{"compound": "ferroelectric orthorhombic hafnium(IV) oxide", "system": "Y–Zr defect pair (YHf–ZrHf), charge +1, spin 1, about C1 symmetry, nucleus: O with 2 Hf at 2.02 to 2.12 Å and 1 Y at 2.42 Å, 2.34 Å from the atom with the most spin", "method": "hybrid DFT (HSE06)", "remark": "the electron may be partly the host's own", "principal ¹⁷O hyperfine value (smallest in size) [MHz]": 7.67, "principal ¹⁷O hyperfine value (middle in size) [MHz]": 9.02, "principal ¹⁷O hyperfine value (largest in size) [MHz]": -80.0, "core-polarization part of the isotropic ¹⁷O hyperfine coupling [MHz]": 25.5}